Calculated properties

- pristine Mo(110), reaction HexSH → C6H13S* + H* (by S-H scission; HexSH = hexanethiol), 1.12 nm² supercell: rev-vdW-DF2//r2SCAN+rVV10 (remark: not checked against measurements) ΔEr for forming the adsorbed products from the non-interacting reactants -3.65 eV
- formation of SiH₂ISiCl₂I from SiH₂I₂ and SiCl₂ via gas-phase insertion: transition-state theory with Eckart tunneling on CCSD(T)//ωB97X-D3(BJ) (remark: the same calculation in ωB97M-V missed its lab check on rates; may be far slower at low pressure; its basis overbinds saddles with such heavy atoms, so the barrier is probably too low) log10(k∞/cm³ molecule⁻¹ s⁻¹) at 100 °C -20.2, log10(k∞/cm³ molecule⁻¹ s⁻¹) at 200 °C -19.1, log10(k∞/cm³ molecule⁻¹ s⁻¹) at 300 °C -18.4, log10(k∞/cm³ molecule⁻¹ s⁻¹) at 400 °C -17.9
- AuCu3-type LaTl₃, r²SCAN geometry: PBEsol + Boltzmann transport with a constant relaxation time (remark: the same calculation in r2SCAN missed its lab check on Hall coefficients for a constant mean free path; the mean Hall coefficient's sign depends on the scattering that is assumed) ordinary RH (295 K, B → 0) -3.29 ×10⁻¹⁰ m³/C
- a-Al₂O₃ (7.2 OH/nm²), reaction O-H* + SiH3(nBu) → O-SiH2(nBu)* + H2 (SiH3(nBu) = butylsilane), 1.11 nm² supercell: optB88-vdW//r2SCAN+rVV10 (remark: r2SCAN+rVV10 missed its lab check on barriers; a higher saddle may lie on the way; includes a surface proton's move; one patch of a glass that a learned potential made; the slab has a lower form) activation energy from the adsorbed state 1.02 eV
- α-cristobalite SiO2(101) with 4.9 single silanols per nm², reaction O-AlMe2* + H2O → O-AlMe(OH)* + CH4 (co-reactant's ligand exchange; following O-H* + AlMe3 → O-AlMe2* + CH4; the grafted Al is bonded to one O and one OH of the surface), 1.63 nm² cell: transition-state theory on ωB97M-V//r2SCAN+rVV10 (remark: r2SCAN+rVV10 missed its lab check on barriers) log k (base 10, s⁻¹) referenced to the adsorbed state, T = 400 °C 5.1
- one added water molecule (whole or as two hydroxyls) in amorphous In-Ga oxide (In:Ga = 1:1): HSE06 (relaxed in HSE06) (remark: a learned potential made the glass; not checked against measurements, and a related check on crystals missed) standard deviation over sites beside voids of the energy as two hydroxyls less that as the whole molecule 0.21 eV
- Sr-Sn codoped zincblende AlN with 4.17% and 4.17% of the cations replaced, respectively, cell and ions relaxed to zero stress, single Al₄₄Sr₂Sn₂N₄₈ SQS cell: r2SCAN+rVV10 (remark: not checked against measurements) energy relative to the wurtzite phase 62.5 meV per formula unit
- InGaZnO4 in P2/m, Os on Ga's site, Ga and Zn ordered in rows, charge +2, spin 1/2, about Cs symmetry, nucleus: In with 6 O at 2.13 to 2.26 Å, 3.68 Å from the atom with the most spin, mean of 2 alike: DFT-HSE06 (remark: the sign means little, as η is near 1) CQ(¹¹⁵In) 157 MHz, asymmetry parameter of the electric-field-gradient (EFG) tensor 0.98
- ZnO (zinc(II) oxide), O vacancy, charge +1, spin 1/2, about C3v symmetry, nucleus: Zn with 4 O at 1.96 to 1.97 Å, 3.25 Å from the atom with the most spin: DFT-HSE06 (remark: this charge is never the stable one; the isotropic part lacks core polarization) zinc-67 hyperfine interaction along the principal axis of weakest coupling -4.41 MHz, middle ⁶⁷Zn A-tensor principal value (ordered by magnitude) -4.71 MHz, principal component of A(⁶⁷Zn) with the largest absolute value -4.71 MHz
- Ge (germanium), substitutional N, charge state -1: DFT-r2SCAN N displacement from the ideal lattice site 0.00 Å
- β-gallium(III) oxide, O self-interstitial next to the O self-interstitial, charge +1, spin 1/2, about C1 symmetry, nucleus: Ga with 6 O at 1.92 to 2.08 Å, 2.94 Å from the atom with the most spin: DFT-HSE06 (remark: this charge is never the stable one; the isotropic part lacks core polarization) ⁶⁹Ga isotropic hyperfine coupling -18.2 MHz, anisotropic part (A∥ − a_iso)/2 of the ⁶⁹Ga hyperfine interaction 0.10 MHz
- a free-standing (011) film of 7 cation layers cut from non-polar orthorhombic (Pbcn) HfO2, indexed on a 4.9 × 5.7 × 5.2 Å cell, bare: r2SCAN+rVV10 (remark: not checked against measurements) diagonal component of the surface stress tensor along the 4.90 Å cell edge (tension positive) -2.73 N/m, surface stress ⊥ 4.90 Å cell edge (+ tensile, − compressive) -0.95 N/m, magnitude of the shear component of the surface stress along the 4.90 Å axis 0.06 N/m